Q: What does PBEsol give for orthorhombic Mg5TeSe4 in Immm, No. 71?
A: The wavenumber of the lowest-lying optical phonon at the Brillouin zone centre (negative if imaginary) is 58.91 1/cm.